First-principles data

ZrNb3C2N2 (P3m1), neutral C vacancy (next to 3 Nb and 3 Zr), 32-atom cell, from the pure elements / DFT-r2SCAN / formation energy 1.74 eV
(11-20) rhombohedral AlGaO3 surface (R-3), 4.9 Å film / DFT-PBEsol / surface energy 1.72 J/m2
CuBr2, neutral bromine-site vacancy (VBr) in a sheet, 36-atom cell / DFT-r2SCAN (remark: doubtful: the cells may be in different spin or electronic states, so their differences needn't come from the stated change) / density of states within about 0.4 eV of the Fermi level 0.735 states/eV per atom
triclinic Bi2MnSe2Te2 (P1) / optB86b-vdW+U / largest spin moment on one atom 4.482 μB